Computed values

| Compound | Symmetry | Theory | Result |
|---|---|---|---|
| MgAuBi | F-43m | r2SCAN+rVV10 | density of states at the Fermi level 0.19 per eV per atom |
| AgCoF3 | C2/m | r2SCAN+U shifted to the HSE06 gap | direct absorption onset at α = 1 μm⁻¹ 3.63 eV; calculated absorption threshold measured from the band-gap energy 0.86 eV; direct absorption onset at α = 10 μm⁻¹ 4.96 eV; linear absorption coefficient (direct transitions, 589 nm) 0.00 per μm; ideal solar conversion efficiency of a 0.5 micron thick PV cell without phonon-assisted absorption 1.3 % |
| AgPuMo2O8 | I-4 | r2SCAN | conduction-band density-of-states effective mass 6.0 m₀; conduction band effective density of states N_c at 300 K 3.7e+20 per cm³; separation between the lowest conduction band and the next one of the same spin 0.02 eV; E_CBM(opposite spin) − E_CBM 0.13 eV; effective hole mass 36 m₀; valence-band density-of-states effective mass 17 m₀ |
| CrAlGe | Fdd2 | r2SCAN | partial DOS of Cr 3d states at E_F per eV and Cr atom 0.79; partial DOS of Al 3p states at E_F per eV and Al atom 0.14; partial DOS of Ge 4s states at E_F per eV and Ge atom 0.039; partial DOS of Ge 4p states at E_F per eV and Ge atom 0.11 |